Calculated properties

HSE06 run on BiIn3S6 in P21/m, (010) surface, 5.8 Å film finished: calculated smallest direct gap = 1.538 eV
r2SCAN run on monoclinic Ba₂SrIn₂As₃P in Cm, #8 finished: formation energy = -1.04 eV per atom
PBEsol+D3(BJ) run on Ga5PAs2Sb2 in Cm, (010) surface, 8.2 Å film finished: electron affinity = 3.86 eV
r2SCAN+SOC run on monoclinic Sr₂CaZn₉ in C2/m, #12, (100) face, 9.0 Å film (remark: doubtful: it includes the strain energy of another functional's geometry) finished: surface energy = 0.67 J/m²
optB86b-vdW run on K₂N₂Cl, (010) film, about 8 Å thick (on the ordered crystal's own axes) finished: density of states within about 0.2 eV of the Fermi level = 0.671 states/eV per atom
r2SCAN run on orthorhombic RuPd₅GeSi₂ in Amm2, #38 finished: density of states within about 0.4 eV of the Fermi level = 0.444 states/eV per atom
r2SCAN run on orthorhombic La₂AlSi in Amm2, #38, neutral Al interstitial, 48-atom cell finished: largest shift of a host atom = 1.512 Å
r2SCAN+D4 run on Ag2Cu7Al3 in Imm2, neutral Cu vacancy (site 2 of 4), 36-atom cell finished: density of states within about 0.4 eV of the Fermi level = 0.259 states/eV per atom
r2SCAN run on Pd2AuSn in P4/mmm, neutral Au-on-Pd antisite, 32-atom cell, from the pure elements finished: formation energy = 0.85 eV
r2SCAN run on Cr2Ag2SbS6 in C2/m, (010) surface, 10.7 Å film finished: largest spin moment on one atom = 2.774 μB
r2SCAN run on La2Rh3GaSi4 in P-4m2, neutral Si vacancy (site 1 of 3), 30-atom cell finished: density of states within about 0.4 eV of the Fermi level = 0.519 states/eV per atom
PBEsol run on RbAgSiF6 in P312, neutral H interstitial, 27-atom cell finished: net spin moment of the cell = 1 μB, largest spin moment on one atom = 0.147 μB